Simulation summary

Crystal, Symmetry, Method, Result
tetragonal spinel CuRh2O4, -, r²SCAN, d ln M/d ln V 0.00; incompressibility K 163 GPa
Rb2CePmSe4 (rubidium cerium promethium selenide), P2/m, r2SCAN+rVV10, mean Bader charge on rubidium atoms 0.79 e; mean Bader charge on cerium atoms 1.82 e; mean Bader charge on promethium atoms 1.89 e; mean Bader charge on selenium atoms -1.32 e
Bi3ScO6, R-3, r²SCAN, E(VB) − E(VB−1) 0.16 eV
ZrSi2-type LuGe2, -, r²SCAN, C_abs/V of a small sphere in water (400–700 nm) 19 μm²/μm³; C_abs/V of a small sphere in water (700–1350 nm) 4.9 μm²/μm³
CaZnSbH, P3m1, r²SCAN, ab-plane effective electron mass 0.21 m₀; effective electron mass in the c direction 0.55 m₀
SrNi2Fe2O7 (strontium nickel iron oxide), I4/mmm, r2SCAN+U, n(Ni 3d) per atom summed over filled states 8.1; band center ε_3d − EF of occupied Ni states -3.33 eV; n(Fe 3d) per atom summed over filled states 5.6; band center ε_3d − EF of occupied Fe states -6.06 eV; n(O 2p) per atom summed over filled states 5.1; band center ε_2p − EF of occupied O states -3.21 eV
HfZrSi2 (hafnium zirconium silicide), Pmn21, r²SCAN, elastic shear modulus 101 GPa; Young's modulus E 249 GPa; Poisson's ratio (μ) 0.23; crystal density 7.82 g/cm^3; incompressibility K 154 GPa; universal anisotropy 0.35
Ba2BiCu2S5 (barium bismuth copper sulfide), C2/m, r²SCAN, formation enthalpy -1.20 eV per atom